Simulation summary

* amorphous WO3, one He atom, at one cell's bottleneck, centred 3.65 Å from the nearest atom of the undisturbed glass, closest contact He to O 3.64 Å: r2SCAN on r2SCAN+rVV10 geometries (remark: not checked against measurements; a learned potential made the glass; its cells are open ones, with large voids; the top is approximate, as no saddle converged) activation energy of permeability (peak of the lowest-barrier path across the glass, gas-phase reference) 0.00 eV
* amorphous Al3O3N, one Ne atom, at one cell's bottleneck, in a ring of 6 Al, 3 N and 3 O atoms, centred 1.12 Å from the nearest atom of the undisturbed glass, closest contact Ne to Al 2.12 Å: rev-vdW-DF2 on r2SCAN+rVV10 geometries (remark: not checked against measurements; a learned potential made the glass; bonds of the glass change; the top is approximate, as no saddle converged) activation energy of permeability (peak of the lowest-barrier path across the glass, gas-phase reference) 3.65 eV, diffusion barrier (highest point on the lowest-barrier path through the glass, relative to the lowest-energy site) 2.88 eV
* amorphous As2Se3, one Ar atom: r2SCAN on r2SCAN+rVV10 geometries (remark: not checked against measurements; a learned potential made the glass; in some cells one of the path's saddles is unconfirmed, so the barrier may be too low, or a lower path may be missing, or the top is approximate, as no saddle converged) median activation energy of permeability for 5 model cells (peak of the lowest-barrier path across the glass, gas-phase reference) 1.22 eV, energy barrier for diffusion along the easiest path through the glass (highest point minus lowest-energy site, median of 5 supercells) 1.07 eV
* ZrSiO₄ in non-crystalline form, one Ne atom, at one cell's bottleneck, in a ring of 5 Zr, 4 Si and 9 O atoms, centred 2.06 Å from the nearest atom of the undisturbed glass, closest contact Ne to O 2.34 Å: PBE0-D3(BJ) on r2SCAN+rVV10 geometries (remark: not checked against measurements; a learned potential made the glass) activation energy of permeability (peak of the lowest-barrier path across the glass, gas-phase reference) 0.90 eV, diffusion barrier (highest point on the lowest-barrier path through the glass, relative to the lowest-energy site) 0.82 eV
* amorphous Ga2O3, one Kr atom, at one cell's bottleneck, in a ring of 5 Ga and 5 O atoms, centred 1.58 Å from the nearest atom of the undisturbed glass, closest contact Kr to Ga 2.58 Å: r2SCAN on r2SCAN+rVV10 geometries (remark: not checked against measurements; a learned potential made the glass; bonds of the glass change; a lower path may be missing) activation energy of permeability (peak of the lowest-barrier path across the glass, gas-phase reference) 4.93 eV, diffusion barrier (highest point on the lowest-barrier path through the glass, relative to the lowest-energy site) 2.94 eV
* GeS₂ in non-crystalline form, one H2O molecule: r2SCAN on r2SCAN+rVV10 geometries (remark: not checked against measurements; a learned potential made the glass; in some cells a lower path may be missing, or what the saddle joins is unconfirmed, or the barrier is only a lower bound for its path, or one of the path's saddles is unconfirmed, so the barrier may be too low, or the top is approximate, as no saddle converged) median activation energy of permeability for 5 model cells (peak of the lowest-barrier path across the glass, gas-phase reference) 0.09 eV, energy barrier for diffusion along the easiest path through the glass (highest point minus lowest-energy site, median of 5 supercells) 0.52 eV
* InGaZnO₄ in non-crystalline form, one N2 molecule, at one cell's bottleneck, in a ring of 4 In, 2 Zn and 6 O atoms, centred 1.84 Å from the nearest atom of the undisturbed glass, closest contact N to Zn 2.06 Å: r2SCAN on r2SCAN+rVV10 geometries (remark: not checked against measurements; a learned potential made the glass; bonds of the glass change; a lower path may be missing) activation energy of permeability (peak of the lowest-barrier path across the glass, gas-phase reference) 4.15 eV, diffusion barrier (highest point on the lowest-barrier path through the glass, relative to the lowest-energy site) 2.76 eV
* TiSi₂O₆ in non-crystalline form, one NH3 molecule, at one cell's bottleneck, in a ring of 1 Ti, 7 Si and 8 O atoms, centred 1.71 Å from the nearest atom of the undisturbed glass, closest contact H to O 1.98 Å: r2SCAN on r2SCAN+rVV10 geometries (remark: not checked against measurements; a learned potential made the glass; a lower path may be missing) activation energy of permeability (peak of the lowest-barrier path across the glass, gas-phase reference) 0.93 eV, diffusion barrier (highest point on the lowest-barrier path through the glass, relative to the lowest-energy site) 2.38 eV
* amorphous SiO2 with one OH group to six Si (modelled as Si36O75H6), one Cl2 molecule, at one cell's bottleneck, in a ring of 10 Si and 10 O atoms, centred 1.65 Å from the nearest atom of the undisturbed glass, closest contact Cl to H 2.58 Å: r2SCAN+rVV10 (remark: not checked against measurements; the glass is a bond-switching model) activation energy of permeability (peak of the lowest-barrier path across the glass, gas-phase reference) 1.19 eV, diffusion barrier (highest point on the lowest-barrier path through the glass, relative to the lowest-energy site) 1.79 eV, zero-point contribution to the permeation barrier 0.04 eV
* Al₂SiO₅ in non-crystalline form, one Ne atom, at one cell's bottleneck, in a ring of 4 Al, 2 Si and 6 O atoms, centred 1.43 Å from the nearest atom of the undisturbed glass, closest contact Ne to O 2.23 Å: r2SCAN+rVV10 (remark: not checked against measurements; a learned potential made the glass) activation energy of permeability (peak of the lowest-barrier path across the glass, gas-phase reference) 1.86 eV, zero-point contribution to the permeation barrier 0.04 eV
* borosilicate glass with four B to 15 Si (modelled as Si30B8O72), one CO2 molecule, at one cell's bottleneck, in a ring of 6 Si, 1 B and 7 O atoms, centred 1.88 Å from the nearest atom of the undisturbed glass, closest contact C to O 2.43 Å: PBE0-D3(BJ) on r2SCAN+rVV10 geometries (remark: not checked against measurements; the glass is a bond-switching model) activation energy of permeability (peak of the lowest-barrier path across the glass, gas-phase reference) 1.18 eV, diffusion barrier (highest point on the lowest-barrier path through the glass, relative to the lowest-energy site) 1.57 eV
* ordinary-density a-SiO₂ constructed with a bond-switching algorithm, one NO molecule, at the bottleneck of one simulation cell, centered 2.48 Å from the nearest atom of the unperturbed glass, shortest guest–host contact O···O 2.63 Å: PBE0-D3(BJ) on r2SCAN+rVV10 geometries (remark: not checked against measurements; the glass is a bond-switching model; the search can miss sites where the gas takes an electron or reacts) activation energy of permeability (peak of the lowest-barrier path across the glass, gas-phase reference) 0.13 eV, diffusion barrier (highest point on the lowest-barrier path through the glass, relative to the lowest-energy site) 0.43 eV
* amorphous La2Si2O7, one H2O molecule, at one cell's bottleneck, in a ring of 2 La, 4 Si and 6 O atoms, centred 1.7 Å from the nearest atom of the undisturbed glass, closest contact H to O 1.52 Å: r2SCAN on r2SCAN+rVV10 geometries (remark: not checked against measurements; a learned potential made the glass; for the intact gas, which may also react with the glass; a lower path may be missing) activation energy of permeability (peak of the lowest-barrier path across the glass, gas-phase reference) 1.17 eV
* Na₂Si₂O₅ in non-crystalline form, one triplet O2 molecule, at one cell's bottleneck, in a ring of 1 Na, 5 Si and 6 O atoms, centred 1.99 Å from the nearest atom of the undisturbed glass, closest contact O to Na 2.40 Å: PBE0-D3(BJ) on r2SCAN+rVV10 geometries (remark: not checked against measurements; a learned potential made the glass; bonds of the glass change; the search can miss sites where the gas takes an electron or reacts) activation energy of permeability (peak of the lowest-barrier path across the glass, gas-phase reference) 1.57 eV, diffusion barrier (highest point on the lowest-barrier path through the glass, relative to the lowest-energy site) 1.51 eV